First-principles data

## Ag2B2Te2SSe (C2)
TPSS results
remark: doubtful: the cell and its end members may not have kept one structure
enthalpy of mixing ΔH_mix from the C2 end members Ag2B2S3Se and Ag2B2Te3Se: 0.135 meV per atom

## Ag2B2TeS2Se (C2)
GGA-PBEsol results
remark: doubtful: the cell and its end members may not have kept one structure
enthalpy of mixing ΔH_mix from the C2 end members Ag2B2S3Se and Ag2B2Te3Se: -1.008 meV per atom